r2SCAN gives a Ga vacancy with added 3 H near the interface of amorphous Al2O3 on amorphous InGa3Zn2O8 (2.2 Å into the amorphous InGa3Zn2O8 from interface 1) (remark: one site in one model; the glass itself may hold the carrier; includes a wider rearrangement of the stack; the same calculation in HSE06 missed its lab check) a transition level above valence band of amorphous InGa3Zn2O8 (+3/+2) of 0.08 eV and a transition level above valence band of amorphous InGa3Zn2O8 (+2/0) of 0.13 eV.